First-principles data

formula; space group; theory; result
Bi3AgBa; Pmn21; r2SCAN+rVV10; "unscreened Drude plasma frequency ħω_p 2.99 eV; minimum Drude plasma frequency over polarization directions 2.71 eV; energy of the lowest plasmon mode 10.71 eV; −ε1/ε2 at 633 nm 0.17; percentage of solar radiation absorbed by an opaque slab 43 %; T_vis of a 10 nm film 27 %"
ScCuCaS3; P21/m; r2SCAN meta-GGA; "dNN(Cu–S) 2.29 angstrom; dNN(Sc–S) 2.56 angstrom; dNN(Ca–S) 2.85 angstrom"